Relaxed structures from a DFT study of the aqueous cleavage of the Si-N bond of Si(NHSiH3)2F-NHSiH3 (a cluster model of silicon nitride) by acetic acid; 3 further explicit waters

They can include metastable forms and fragments. Learned potentials proposed many of the starting structures.

The reactants' complex (2 C, 1 F, 22 H, 3 N, 5 O and 4 Si atoms, singlet), relaxed in B3LYP-D4 in a continuum of water:
37
pbc="F F F"
F 1.342 2.4 1.16
Si 0.541 1.642 -0.036
N -1.085 1.509 0.487
Si -2.176 2.809 0.871
N 0.739 2.626 -1.418
Si -0.311 2.815 -2.786
N 1.228 0.109 -0.298
Si 1.962 -0.456 -1.764
O -0.863 -2.356 1.015
C -1.438 -2.149 -0.161
C -1.178 -3.243 -1.154
O -2.107 -1.149 -0.401
O -0.885 -0.408 2.723
O 1.892 -2.848 1.492
O 1.807 -0.659 3.176
H -1.54 0.647 0.152
H -3.216 2.321 1.809
H -1.39 3.895 1.502
H -2.855 3.357 -0.333
H 1.627 3.13 -1.478
H 0.435 2.593 -4.05
H -1.396 1.814 -2.664
H -0.912 4.173 -2.847
H 1.181 -0.568 0.464
H 3.19 0.305 -2.11
H 2.317 -1.88 -1.567
H 1.033 -0.342 -2.918
H -0.966 -1.569 1.663
H -0.101 -3.258 -1.388
H -1.753 -3.076 -2.072
H -1.432 -4.219 -0.714
H 0.078 -0.43 2.961
H -0.975 0.38 2.146
H 2.045 -3.687 1.953
H 0.943 -2.859 1.253
H 2.284 0.066 2.745
H 1.935 -1.438 2.582

The products' complex (2 C, 1 F, 22 H, 3 N, 5 O and 4 Si atoms, singlet), relaxed in B3LYP-D4 in a continuum of water:
37
pbc="F F F"
F -0.657 -0.023 2.089
Si -0.511 0.436 0.518
N 1.394 0.131 0.671
Si 2.357 1.264 1.677
N -0.672 -0.743 -0.717
Si -2.112 -1.257 -1.536
N 1.691 -2.669 1.546
Si 2.38 -3.553 0.216
O -2.7 2.847 0.355
C -3.121 1.681 0.42
C -4.588 1.356 0.435
O -2.335 0.642 0.476
O 2.537 0.322 -2.013
O 1.203 2.725 -2.002
O -0.197 2.052 0.282
H 1.811 0.123 -0.283
H 2.763 2.402 0.83
H 1.552 1.704 2.832
H 3.553 0.525 2.144
H 1.524 -0.848 1.026
H -2.816 -0.152 -2.234
H -3.09 -1.94 -0.652
H -1.668 -2.236 -2.563
H 0.723 -2.89 1.789
H 1.546 -3.282 -0.981
H 3.755 -3.041 0.007
H 2.45 -5.027 0.409
H 0.713 2.559 -1.162
H -4.819 0.686 -0.408
H -4.827 0.811 1.361
H -5.194 2.267 0.368
H 2.24 -2.647 2.409
H 2.087 1.196 -2.117
H 2.076 -0.272 -2.625
H 1.802 3.46 -1.803
H -1.023 2.6 0.276
H 0.173 -1.209 -1.04

An intermediate (2 C, 1 F, 22 H, 3 N, 5 O and 4 Si atoms, singlet), relaxed in B3LYP-D4 in a continuum of water:
37
pbc="F F F"
F -1.577 -2.277 -0.389
Si -0.259 -1.204 -0.383
N 0.905 -2.467 -0.307
Si 2.634 -2.376 -0.32
N -0.826 -0.588 1.274
Si -0.266 -1.556 2.701
N -0.828 -0.356 -1.782
Si 0.084 0.674 -2.851
O 0.737 1.682 1.053
C 1.502 1.096 0.268
C 2.872 1.62 -0.052
O 1.195 -0.024 -0.316
O -2.917 1.534 -0.791
O -3.632 -0.081 1.288
O -1.329 3.46 0.4
H 0.518 -3.409 -0.336
H 3.116 -3.783 -0.279
H 3.193 -1.745 -1.542
H 3.197 -1.674 0.859
H -1.872 -0.527 1.289
H -0.703 -2.949 2.503
H -0.91 -0.951 3.886
H 1.2 -1.425 2.763
H -1.604 -0.835 -2.243
H 0.378 1.984 -2.223
H -0.772 0.905 -4.041
H 1.365 0.076 -3.303
H -0.483 0.389 1.388
H 3.047 1.587 -1.137
H 3.002 2.639 0.33
H 3.614 0.955 0.42
H -2.223 0.93 -1.131
H -2.407 2.261 -0.361
H -3.498 0.531 0.518
H -4.193 -0.794 0.949
H -0.575 2.893 0.664
H -1.683 3.807 1.233

An intermediate (2 C, 1 F, 22 H, 3 N, 5 O and 4 Si atoms, singlet), relaxed in B3LYP-D4 in a continuum of water:
37
pbc="F F F"
F -1.443 -2.374 0.086
Si -0.879 -0.81 0.441
N 0.482 -1.41 1.328
Si 1.468 -0.553 2.48
N -2.399 -0.286 1.051
Si -2.842 1.237 1.746
N -0.659 -0.528 -1.381
Si -2.147 0.004 -2.271
O 0.98 1.656 -0.92
C 0.461 1.828 0.196
C 0.615 3.112 0.959
O -0.275 0.929 0.781
O 3.374 0.316 -1.514
O 2.504 -2.188 -0.73
O 0.612 -2.769 -2.607
H 0.421 -2.413 1.51
H 0.685 0.177 3.509
H 2.3 -1.576 3.163
H 2.371 0.413 1.811
H -3.122 -1.003 1.074
H -4.274 1.11 2.128
H -2.078 1.584 2.97
H -2.73 2.372 0.797
H -0.288 -1.4 -1.829
H -2.503 1.339 -1.76
H -3.201 -0.997 -2.027
H -1.774 0.057 -3.7
H 0.078 0.197 -1.511
H 1.375 3.754 0.498
H -0.356 3.633 0.955
H 0.869 2.901 2.007
H 2.561 0.833 -1.332
H 1.361 -2.663 -1.965
H 1.86 -1.932 -0.036
H 2.865 -1.325 -1.044
H 0.215 -3.627 -2.392
H 3.513 0.4 -2.469

A reactant or product on its own (2 C, 1 F, 11 H, 2 N, 2 O and 3 Si atoms, singlet), relaxed in B3LYP-D4 in a continuum of water:
21
pbc="F F F"
C 1.012 1.96 2.285
C 0.429 0.944 1.356
O 0.117 -0.195 1.657
O 0.274 1.4 0.1
Si -0.415 0.529 -1.166
F -0.487 1.703 -2.27
N 0.638 -0.718 -1.593
Si 2.252 -1.117 -1.076
N -2.004 0.022 -0.905
Si -2.606 -1.399 -0.095
H 1.995 2.274 1.901
H 0.366 2.851 2.3
H 1.113 1.546 3.295
H 0.234 -1.391 -2.251
H 3.128 -1.319 -2.256
H 2.764 0.003 -0.257
H 2.265 -2.365 -0.273
H -2.719 0.718 -1.131
H -2.998 -1.126 1.311
H -3.808 -1.886 -0.817
H -1.549 -2.433 -0.116
